First-principles data

Task: estimate the HSE12s result for an Au atom occupying a Pd lattice site in CsCl-type AlPd (1 in every 16 substituted).
Answer: density of states N(E) averaged over approximately EF ± 0.4 eV 0.274 states/eV per atom

Q: What does optB88-vdW give for a Rh atom occupying a Pt lattice site (3-fold site) in Pt2S3 in R-3m, #166 (1 in every 12 substituted)?
A: The density of states N(E) averaged over approximately EF ± 0.4 eV is 0.251 states/eV per atom.

Q: What does MS0 give for Ti7Al6 in R-3m?
A: The density of states N(E) averaged over approximately EF ± 0.4 eV is 0.729 states/eV per atom.

Task: estimate the DFT (PBEsol) result for Ge2BiSbTe6 in Cm, #8.
Answer: density of states N(E) averaged over approximately EF ± 0.4 eV 0.370 states/eV per atom and GeBiTe3–GeSbTe3 mixing energy (C2/m endmembers as reference) 1.049 meV atom⁻¹

Q: What does r2SCAN meta-GGA give for a Ga atom occupying a Zn lattice site in AlZnCu4 in C2/m, #12 (1 in every 6 substituted) (remark: doubtful)?
A: The density of states N(E) averaged over approximately EF ± 0.4 eV is 0.254 states/eV per atom.

Task: estimate the r2SCAN meta-GGA result for a Fe atom occupying a Ni lattice site in Al3CuNi in P3m1, #156 (x_Fe = 16.7%).
Answer: density of states N(E) averaged over approximately EF ± 0.4 eV 0.215 states/eV per atom

Task: estimate the TM result for Ag6PtGa in P4/mmm, #123.
Answer: density of states N(E) averaged over approximately EF ± 0.4 eV 0.305 states/eV per atom

Task: estimate the DFT (PBEsol) result for a Ni atom occupying an Au lattice site in AuBa2 in P-3m1, #164 (1 in every 9 substituted).
Answer: density of states N(E) averaged over approximately EF ± 0.4 eV 0.776 states/eV per atom

Q: What does r²SCAN+SOC give for a S atom occupying a Te lattice site (site 1 of 2) in Bi3Sc8AsTe4 in R-3m, #166 (1 in every 8 substituted)?
A: The density of states N(E) averaged over approximately EF ± 0.4 eV is 0.540 states/eV per atom.

Task: estimate the r2SCAN meta-GGA result for a S atom occupying a P lattice site (3-fold site) in NiWP in P31m, #157 (1 in every 9 substituted).
Answer: density of states N(E) averaged over approximately EF ± 0.4 eV 0.571 states/eV per atom

Q: What does HSE06 hybrid DFT give for a neutral C vacancy (next to 3 Ta and 2 Ti) in TiTa3C3Si in Cm, #8 (cell size N_atoms = 24)?
A: The density of states N(E) averaged over approximately EF ± 0.4 eV is 0.284 states/eV per atom.

Q: What does DFT (PBEsol) give for Ag2Mg4Ca in P42/mnm, #136?
A: The density of states N(E) averaged over approximately EF ± 0.4 eV is 0.429 states/eV per atom, the arithmetic mean of the Voigt and Reuss shear moduli is 23.01 GPa, the Hill Young's modulus EH is 59.25 GPa, the elastic stiffness constant C11 is 62.81 GPa, the elastic stiffness constant C12 is 32.92 GPa and the elastic stiffness constant C13 is 38.64 GPa.

Q: What does DFT (PBEsol) give for an Al atom occupying a Ge lattice site (site 1 of 3) in IrPt3Sc2Ge4 in C222, #21 (1 in every 12 substituted)?
A: The density of states N(E) averaged over approximately EF ± 0.4 eV is 0.469 states/eV per atom.

Q: What does DFT (PBEsol) give for Cu6Ni6MnSc3 in R3, #146?
A: The density of states N(E) averaged over approximately EF ± 0.4 eV is 0.562 states/eV per atom, the DOS spin polarization near EF is -6.40 %, the maximum site-projected spin moment is 3.285 μ_B and the Sc2Ni3Cu3–Mn2Ni3Cu3 mixing energy (R32 endmembers as reference) is -5.714 meV atom⁻¹.

Q: What does r²SCAN+rVV10 give for neutral interstitial As in MnZnAsO in P4mm, #99 (cell size N_atoms = 32) (remark: doubtful)?
A: The density of states N(E) averaged over approximately EF ± 0.4 eV is 0.267 states/eV per atom.

Task: estimate the r2SCAN meta-GGA result for a Ca atom occupying a Sr lattice site in Ta4Sr3O12 in Im-3, #204 (1 in every 6 substituted).
Answer: density of states N(E) averaged over approximately EF ± 0.4 eV 0.166 states/eV per atom

Task: estimate the DFT-LDA result for Pt5Se6Te4 in P-1, #2.
Answer: density of states N(E) averaged over approximately EF ± 0.4 eV 0.342 states/eV per atom

Q: What does DFT (PBEsol) give for In2CuNi2 in P-3m1, #164?
A: The density of states N(E) averaged over approximately EF ± 0.4 eV is 0.578 states/eV per atom.

Q: What does r2SCAN meta-GGA give for a neutral Al vacancy (site 2 of 3) in Al6CuPt in Pmmm, #47 (cell size N_atoms = 32)?
A: The density of states N(E) averaged over approximately EF ± 0.4 eV is 0.360 states/eV per atom.

Task: estimate the r2SCAN meta-GGA result for a neutral Au vacancy (site 2 of 7) in InAu14Pd in Amm2, #38 (cell size N_atoms = 32).
Answer: density of states N(E) averaged over approximately EF ± 0.4 eV 0.266 states/eV per atom

Task: estimate the HSE06 hybrid DFT result for anticotunnite Mg2Si.
Answer: density of states N(E) averaged over approximately EF ± 0.4 eV 0.131 states/eV per atom

Task: estimate the r²SCAN+D3(BJ) result for a S atom occupying a N lattice site (site 4 of 4) in VTi5N3 in Cmmm, #65 (1 in every 12 substituted).
Answer: density of states N(E) averaged over approximately EF ± 0.4 eV 0.538 states/eV per atom

Q: What does r²SCAN-L give for TaZr2Hf2S10 in P-3m1, #164?
A: The density of states N(E) averaged over approximately EF ± 0.4 eV is 0.218 states/eV per atom.

Task: estimate the r²SCAN+rVV10 result for a B atom occupying an O lattice site in A-site-ordered perovskite Cu3Cr4LaO12 (1 in every 24 substituted) (remark: doubtful).
Answer: density of states N(E) averaged over approximately EF ± 0.4 eV 0.361 states/eV per atom, DOS spin polarization near EF 83.31 %, cell spin magnetic moment 23 μ_B and maximum site-projected spin moment 2.332 μ_B